Compound, Space group, Case, Functional, Remark, Result
hexagonal ReMoTe4, P-6m2, -, PW91, -, density of states within about 0.2 eV of the Fermi level 0.514 states/eV per atom; spin polarisation near the Fermi level 36.81 %; largest spin moment on one atom 0.608 μB
tetragonal ScLa2O2, I4/mmm, -, DFT-PBEsol, "doubtful: a missing or small moment may come from starting with too little spin, or none", density of states within about 0.2 eV of the Fermi level 1.782 states/eV per atom
Fe2CoNiB4, Pm, +1% biaxial strain in the (010) plane, DFT-PBEsol, -, "density of states within about 0.2 eV of the Fermi level 0.465 states/eV per atom; spin polarisation near the Fermi level -51.58 %; largest spin moment on one atom 0.741 μB; energy relative to the unstrained cell 1.739 meV/atom; mean in-plane stress, positive in tension 3.979 GPa"
trigonal copper gallium sulfide, P3m1, -, DFT (LDA), -, density of states within about 0.2 eV of the Fermi level 0.104 states/eV per atom
trigonal AlInPSb, P3m1, -, revPBE+D3(BJ), -, density of states within about 0.2 eV of the Fermi level 0.071 states/eV per atom
hexagonal CdIrTh, P-62m, -, DFT-PBEsol, -, density of states within about 0.2 eV of the Fermi level 0.734 states/eV per atom
cubic InScO3, Pm-3m, -, DFT-PBE, -, density of states within about 0.2 eV of the Fermi level 0.496 states/eV per atom
tetragonal Au3Pd2, P4/mmm, -, DFT-PBE, doubtful, density of states within about 0.2 eV of the Fermi level 0.448 states/eV per atom
monoclinic ZnAu7, P2/m, uniaxial [010] strain of -1.5%, DFT-PBE, -, density of states within about 0.2 eV of the Fermi level 0.299 states/eV per atom
L11 CuNi, R-3m, -, DFT (LDA), doubtful, density of states within about 0.2 eV of the Fermi level 0.791 states/eV per atom; energy relative to the P-6m2 structure -18.95 meV/atom
η2-AlCu, C2/m, +4.5% uniaxial strain along [001], TPSS, -, density of states within about 0.2 eV of the Fermi level 0.215 states/eV per atom
monoclinic Pb4GeSn3, P2, uniaxial [001] strain of +1%, PBEsol+SOC, -, density of states within about 0.2 eV of the Fermi level 0.145 states/eV per atom